First-principles data

crystal; symmetry; system; functional; remark; result
orthorhombic SiSe2; Ibam; iridium-for-silicon substitution (Ir_{Si}), 1 of 12 replaced; rVV10; -; "net spin moment of the cell 1 μB; largest spin moment on one atom 0.388 μB"
Ba2CN2Br2; C2/m; neutral bromine interstitial (Br_{i}), 28-atom supercell; vdW-DF; -; "net spin moment of the cell 1 μB; largest spin moment on one atom 0.155 μB"
Na2CaPbCl6; R3; Se substituting for Cl (site 2 of 2), 1 in 18; r²SCAN; -; "net spin moment of the cell 1 μB; largest spin moment on one atom 0.718 μB"
CaFeOSe; P21; neutral Se vacancy, 32-atom cell; AM05; -; "net spin moment of the cell 0.000 μB; largest spin moment on one atom 3.218 μB"
Ga2S2Te; I41md; chlorine-for-tellurium substitution (Cl_{Te}), 1 of 6 replaced; r²SCAN+D3(BJ); -; "net spin moment of the cell 1 μB; largest spin moment on one atom 0.143 μB"
Ga4Al4TeSe7; P3m1; Hg substituting for Ga (site 2 of 4), 1 in 16; DD-r²SCANH; doubtful; "net spin moment of the cell 0.500 μB; largest spin moment on one atom 0.081 μB"
Ba3SiO5; I4/mcm; Rh substituting for Si, 1 in 4; r²SCAN+rVV10; -; "net spin moment of the cell 1 μB; largest spin moment on one atom 0.470 μB"
ordered Cs0.6Li0.4Br; Imm2; neutral vacancy on the cesium sublattice (V_{Cs}) (site 2 of 2), 30-atom supercell; vdW-DF2; doubtful: the moment doesn't fit the electron count, so bands are partly filled on this k-mesh; "net spin moment of the cell 0.666 μB; largest spin moment on one atom 0.086 μB"
α-NiMoO4; -; ruthenium-for-nickel substitution (Ru_{Ni}) (site 1 of 2), 1 of 4 replaced; GGA-PBEsol; -; "net spin moment of the cell 6.001 μB; largest spin moment on one atom 1.471 μB"
SiO2; C2/m; phosphorus-for-silicon substitution (P_{Si}) (site 1 of 3), 1 of 12 replaced; r²SCAN+rVV10; -; "net spin moment of the cell 1 μB; largest spin moment on one atom 0.125 μB"
ilmenite-type CuVO3; R-3; antimony-for-copper substitution (Sb_{Cu}), 1 of 8 replaced; MS0; -; "net spin moment of the cell 2 μB; largest spin moment on one atom 1.251 μB"
AcZn2VN4; I-42m; neutral vacancy on the nitrogen sublattice (v_{N}), 32-atom supercell; r²SCAN+rVV10; -; "net spin moment of the cell 0.953 μB; largest spin moment on one atom 0.194 μB"
BaLaAgS3; Cmcm; Sb substituting for S (5-fold site), 1 in 18; r²SCAN+D3(BJ)-ATM; -; "net spin moment of the cell 1 μB; largest spin moment on one atom 0.321 μB"
Co3Se4O10Cl2; C2/m; neutral vacancy on the selenium sublattice (V_{Se}), 38-atom supercell; GGA-PBEsol; -; "net spin moment of the cell 18 μB; largest spin moment on one atom 2.623 μB"
MgZnSiO4; Cm; neutral vacancy on the silicon sublattice (V_{Si}) (site 2 of 2), 28-atom supercell; r²SCAN+rVV10; -; "net spin moment of the cell 4 μB; largest spin moment on one atom 1.279 μB"
Mg3MoO6; R3; neutral vacancy on the magnesium sublattice (V_{Mg}) (site 3 of 3), 70-atom supercell; DFT-LDA; -; "net spin moment of the cell 2 μB; largest spin moment on one atom 0.229 μB"
SrCo2Zn3; P6/mmm; neutral vacancy on the strontium sublattice (V_{Sr}), 36-atom supercell; r²SCAN; doubtful; net spin moment of the cell 0.015 μB
W2MoAl3N6; P3m1; neutral N vacancy (site 4 of 6), 48-atom cell; HSE; doubtful; net spin moment of the cell 3.094 μB
LaYCN2O2; P3m1; neutral vacancy on the lanthanum sublattice (V_{La}), 28-atom supercell; r²SCAN; -; "net spin moment of the cell 3 μB; largest spin moment on one atom 0.749 μB"
YMnRuC2; I-4m2; neutral vacancy on the ruthenium sublattice (V_{Ru}), 25-atom supercell; GAM; doubtful; net spin moment of the cell 5.247 μB
Y2O2BrI; P4mm; selenium-for-bromine substitution (Se_{Br}), 1 of 4 replaced; GGA-PBEsol; -; net spin moment of the cell 1 μB
Be2H4BNO3F2; R3; Sn substituting for B, 1 in 4; rVV10; -; net spin moment of the cell 1 μB
Nb2Rh2InSb; I-42d; neutral Rh-on-In antisite, 24-atom cell; SOGGA; -; "net spin moment of the cell 2.065 μB; largest spin moment on one atom 0.676 μB"
In7GaSe5S3; P3m1; antimony-for-sulfur substitution (Sb_{S}) (site 3 of 3), 1 of 12 replaced; DFT-LDA; -; "net spin moment of the cell 0.960 μB; largest spin moment on one atom 0.298 μB"
NiSnF6; R-3; platinum-for-tin substitution (Pt_{Sn}), 1 of 4 replaced; WC; -; "net spin moment of the cell 8 μB; largest spin moment on one atom 1.686 μB"
M-YTaO4; C2/c; copper-for-tantalum substitution (Cu_{Ta}), Cu doping level: 25%; optB88-vdW; -; "net spin moment of the cell 2 μB; largest spin moment on one atom 0.531 μB"
CrTiWN3; P3m1; neutral chromium-on-tungsten antisite defect (Cr_{W}), 24-atom supercell; HSE; doubtful; "net spin moment of the cell 4.185 μB; largest spin moment on one atom 2.563 μB"
Cr3Mn3Te8; R-3m; magnesium-for-manganese substitution (Mg_{Mn}) (6-fold site), 1 of 6 replaced; HSE; -; "net spin moment of the cell 41 μB; largest spin moment on one atom 4.538 μB"
kesterite Cu2ZnSnS4; -; carbon-for-sulfur substitution (C_{S}), 1 of 16 replaced; DFT-LDA; -; "net spin moment of the cell 0.000 μB; largest spin moment on one atom 0.000 μB"
InGaAl3As5; Cm; neutral As vacancy (site 2 of 5), 30-atom cell; GGA-PBEsol; doubtful; "net spin moment of the cell 0.333 μB; largest spin moment on one atom 0.036 μB"
stannite Cu2ZnGeS4; I-42m; arsenic-for-germanium substitution (As_{Ge}), 1 of 5 replaced; GGA-PBEsol; -; "net spin moment of the cell 0.926 μB; largest spin moment on one atom 0.094 μB"
InAl5P2As4; P1; neutral vacancy on the arsenic sublattice (V_{As}) (site 3 of 4), 24-atom supercell; r²SCAN+D3(BJ)-ATM; -; "net spin moment of the cell 0.905 μB; largest spin moment on one atom 0.102 μB"